Calculated properties

Formula, Case, Method, Remark, Result
amorphous InGaZnO4 generated with a cooling rate of 270 K/ps, "O atom (bonded to 2 In and 1 Zn; 3.05 Å from the defect) at interstitial H (charge +1; as a hydroxyl; nearest metals Zn at 2.5 Å, In at 2.8 Å, In at 2.8 Å, Ga at 3.0 Å and In at 3.1 Å)", DFT-r2SCAN, "not checked against measurements; a learned potential made the glass; without the cell's charged background, about 0.2 eV higher per unit of positive charge; with the core hole its sign may differ", initial-state O 1s binding-energy shift (relative to its element's mean in the defect-free film) -0.34 eV; initial-state O 1s binding-energy shift (relative to the same atom without the defect) 0.16 eV
amorphous indium gallium oxide with an atomic In:Ga ratio of 3:1, "O atom (bonded to 3 In; 3.83 Å from the defect) at interstitial H (charge -1; as H on metal; nearest metals In at 1.8 Å, In at 2.0 Å, Ga at 2.4 Å, In at 2.9 Å and In at 3.5 Å)", DFT-r2SCAN, "not checked against measurements; a learned potential made the glass; usually not the lowest form at this charge; includes a lasting rearrangement of the glass; without the cell's charged background, about 0.2 eV higher per unit of positive charge; with the core hole its sign may differ", initial-state O 1s binding-energy shift (relative to its element's mean in the defect-free film) -0.53 eV; initial-state O 1s binding-energy shift (relative to the same atom without the defect) 0.13 eV
amorphous oxide with a metal composition of In:Ga:Zn = 2:1:3, "O atom (bonded to 1 In and 3 Zn; 3.58 Å from the defect) at an O vacancy holding one H (charge +1; as H on metal; the missing O was bonded to 2 In, 1 Ga and 1 Zn; nearest metals In at 2.1 Å, In at 2.3 Å, Ga at 2.3 Å, Zn at 3.0 Å and Zn at 3.4 Å)", DFT-r2SCAN, "not checked against measurements; a learned potential made the glass; without the cell's charged background, about 0.2 eV higher per unit of positive charge; with the core hole its sign may differ", initial-state O 1s binding-energy shift (relative to its element's mean in the defect-free film) 0.52 eV; initial-state O 1s binding-energy shift (relative to the same atom without the defect) 0.03 eV
amorphous indium zinc oxide with an atomic In:Zn ratio of 1:1, "O atom (bonded to 3 In; 2.42 Å from the defect) at an O vacancy holding two H (charge 0; as two H on metals; the missing O was bonded to 4 In; nearest metals In at 2.1 Å, In at 2.2 Å, In at 2.2 Å, In at 2.3 Å and Zn at 3.5 Å)", DFT-r2SCAN, not checked against measurements; a learned potential made the glass; with the core hole its sign may differ, initial-state O 1s binding-energy shift (relative to its element's mean in the defect-free film) -0.50 eV; initial-state O 1s binding-energy shift (relative to the same atom without the defect) -0.06 eV
amorphous oxide with a metal composition of In:Ga:Zn = 3:1:1, "O atom (bonded to 2 In, 1 Ga and 1 Zn; 2.79 Å from the defect) at an O vacancy holding two H (charge 0; as two H on metals; the missing O was bonded to 2 In and 2 Zn; nearest metals Zn at 1.9 Å, In at 2.2 Å, Zn at 2.5 Å, In at 2.5 Å and Zn at 3.0 Å)", DFT-r2SCAN, not checked against measurements; a learned potential made the glass; with the core hole its sign may differ, initial-state O 1s binding-energy shift (relative to its element's mean in the defect-free film) 0.75 eV; initial-state O 1s binding-energy shift (relative to the same atom without the defect) 0.34 eV
amorphous oxide with a metal composition of In:Ga:Zn = 2:1:1, "O atom (neighbours In at 2.01 Å (which has 4 O), In at 2.09 Å (5 O), In at 2.12 Å (5 O)), defect-free, quenched sample 1", DFT-r2SCAN, not checked against measurements; a learned potential made the glass, initial-state O 1s binding-energy shift (relative to its element's mean in the defect-free film) -0.12 eV
amorphous oxide with a metal composition of In:Ga:Zn = 3:1:2, "O atom (neighbours Ga at 1.82 Å (which has 4 O), Ga at 1.85 Å (4 O), In at 2.17 Å (5 O)), defect-free, quenched sample 5", DFT-r2SCAN, not checked against measurements; a learned potential made the glass, initial-state O 1s binding-energy shift (relative to its element's mean in the defect-free film) 0.58 eV
amorphous Ga-Zn oxide (Ga:Zn = 1:2), "O atom (bonded to 1 Ga and 2 Zn; 3.10 Å from the defect) at an O vacancy holding one H (charge +1; as H on metal; the missing O was bonded to 2 Ga and 1 Zn; nearest metals Ga at 1.8 Å, Zn at 1.9 Å, Zn at 2.5 Å, Ga at 3.2 Å and Zn at 3.6 Å)", DFT-r2SCAN, "not checked against measurements; a learned potential made the glass; includes a lasting rearrangement of the glass; without the cell's charged background, about 0.2 eV higher per unit of positive charge; with the core hole its sign may differ", initial-state O 1s binding-energy shift (relative to its element's mean in the defect-free film) 0.25 eV; initial-state O 1s binding-energy shift (relative to the same atom without the defect) 0.36 eV
amorphous oxide with a metal composition of In:Ga:Zn = 1:1:4, "O atom (bonded to 4 Zn; 2.82 Å from the defect) at an O vacancy holding one H (charge -1; as H on metal; the missing O was bonded to 1 Ga and 3 Zn; nearest metals Ga at 1.7 Å, Zn at 2.0 Å, Zn at 2.5 Å, Zn at 2.6 Å and Zn at 3.3 Å)", DFT-r2SCAN, "not checked against measurements; a learned potential made the glass; it may ionize in a larger cell; metals trap two of the electrons, and in HSE06 such forms are almost never as stable as charge +1; includes a lasting rearrangement of the glass; without the cell's charged background, about 0.2 eV higher per unit of positive charge; with the core hole its sign may differ", initial-state O 1s binding-energy shift (relative to its element's mean in the defect-free film) 0.07 eV; initial-state O 1s binding-energy shift (relative to the same atom without the defect) 0.04 eV
amorphous oxide with a metal composition of In:Ga:Zn = 4:2:3, "O atom (bonded to 1 In, 1 Ga and 1 Zn; 2.22 Å from the defect) at interstitial H (charge +1; as a hydroxyl; nearest metals In at 2.6 Å, In at 2.7 Å, Zn at 2.9 Å, In at 3.2 Å and In at 3.3 Å)", DFT-r2SCAN, "not checked against measurements; a learned potential made the glass; without the cell's charged background, about 0.2 eV higher per unit of positive charge; with the core hole its sign may differ", initial-state O 1s binding-energy shift (relative to its element's mean in the defect-free film) 0.02 eV; initial-state O 1s binding-energy shift (relative to the same atom without the defect) 0.27 eV
amorphous In-Ga-Zn oxide (In:Ga:Zn = 1:1:2), "O atom (bonded to 2 In and 1 Ga; 3.79 Å from the defect) at interstitial H (charge -1; as a hydroxyl; nearest metals Zn at 2.4 Å, Zn at 2.4 Å, Zn at 2.5 Å, Ga at 2.8 Å and In at 3.0 Å)", DFT-r2SCAN, "not checked against measurements; a learned potential made the glass; it may ionize in a larger cell; metals trap two of the electrons, and in HSE06 such forms are almost never as stable as charge +1; without the cell's charged background, about 0.2 eV higher per unit of positive charge; with the core hole its sign may differ", initial-state O 1s binding-energy shift (relative to its element's mean in the defect-free film) 0.21 eV; initial-state O 1s binding-energy shift (relative to the same atom without the defect) 0.03 eV
amorphous indium zinc oxide with an atomic In:Zn ratio of 1:2, "O atom (bonded to 2 In and 2 Zn; 3.47 Å from the defect) at interstitial H (charge -1; as H on metal; nearest metals In at 1.9 Å, In at 1.9 Å, In at 3.1 Å, Zn at 3.1 Å and Zn at 3.2 Å)", DFT-r2SCAN, "not checked against measurements; a learned potential made the glass; usually not the lowest form at this charge; without the cell's charged background, about 0.2 eV higher per unit of positive charge; with the core hole its sign may differ", initial-state O 1s binding-energy shift (relative to its element's mean in the defect-free film) 0.27 eV; initial-state O 1s binding-energy shift (relative to the same atom without the defect) 0.13 eV
amorphous In-Ga-Zn oxide (In:Ga:Zn = 1:3:2), "O atom (bonded to 2 Ga and 1 Zn; 3.36 Å from the defect) at interstitial H (charge +1; as a hydroxyl; nearest metals Zn at 2.2 Å, Zn at 2.4 Å, Ga at 2.4 Å, Zn at 2.5 Å and Zn at 2.5 Å)", DFT-r2SCAN, "not checked against measurements; a learned potential made the glass; without the cell's charged background, about 0.2 eV higher per unit of positive charge; with the core hole its sign may differ", initial-state O 1s binding-energy shift (relative to its element's mean in the defect-free film) 0.42 eV; initial-state O 1s binding-energy shift (relative to the same atom without the defect) 0.00 eV
amorphous oxide with a metal composition of In:Ga:Zn = 2:2:1, "O atom (of a hydroxyl; neighbours Zn at 2.04 Å (which has 5 O), In at 2.23 Å (6 O), In at 2.38 Å (7 O); H at 0.970 Å; 0.97 Å from the defect) at interstitial H (charge +1; as a hydroxyl; nearest metals In at 2.5 Å, In at 2.7 Å, In at 2.7 Å, In at 2.7 Å and Zn at 2.7 Å)", DFT-r2SCAN, "not checked against measurements; a learned potential made the glass; includes a lasting rearrangement of the glass; without the cell's charged background, about 0.2 eV higher per unit of positive charge; with the core hole its sign may differ", initial-state O 1s binding-energy shift (relative to its element's mean in the defect-free film) 0.50 eV; initial-state O 1s binding-energy shift (relative to the same atom without the defect) 1.19 eV
amorphous oxide with a metal composition of In:Ga:Zn = 10:1:1, "O atom (bonded to 2 In, 1 Ga and 1 Zn; 3.96 Å from the defect) at interstitial H (charge -1; as H on metal; nearest metals In at 1.8 Å, In at 2.1 Å, Ga at 2.9 Å, In at 3.6 Å and In at 3.7 Å)", DFT-r2SCAN, "not checked against measurements; a learned potential made the glass; usually not the lowest form at this charge; without the cell's charged background, about 0.2 eV higher per unit of positive charge; with the core hole its sign may differ", initial-state O 1s binding-energy shift (relative to its element's mean in the defect-free film) 0.12 eV; initial-state O 1s binding-energy shift (relative to the same atom without the defect) -0.08 eV
amorphous In-Zn oxide (In:Zn = 1:3), "O atom (neighbours Zn at 1.88 Å (which has 3 O), Zn at 1.95 Å (4 O), Zn at 1.99 Å (4 O), Zn at 2.00 Å (4 O); 3.8 Å from the defect) at an O vacancy holding one H (charge -1; as H on metal; the missing O was bonded to 3 In and 1 Zn; nearest metals In at 1.7 Å, Zn at 2.0 Å, Zn at 2.2 Å, Zn at 2.7 Å and Zn at 3.0 Å)", DFT-r2SCAN, "not checked against measurements; a learned potential made the glass; it may ionize in a larger cell; metals trap two of the electrons, and in HSE06 such forms are almost never as stable as charge +1; without the cell's charged background, about 0.2 eV higher per unit of positive charge; with the core hole its sign may differ", initial-state O 1s binding-energy shift (relative to its element's mean in the defect-free film) 0.61 eV; initial-state O 1s binding-energy shift (relative to the same atom without the defect) 0.43 eV